{"formula": "tetragonal CaMnSe3", "sg": "I4/m", "xc": "SevenNet-l3i5 (machine-learned potential)", "remark": "not the ground state; doubtful: it relaxed to a cell whose proportions differ from the given one's by over 8%; without LO-TO splitting", "highest-frequency Γ mode without LO–TO splitting [cm-1]": 266}
{"formula": "Bi2RuFeO6", "sg": "R3", "xc": "HSE03", "remark": "doubtful: the run may have ended in a false, metastable or unconverged electronic or spin state", "calculated Eg [eV]": 0.0}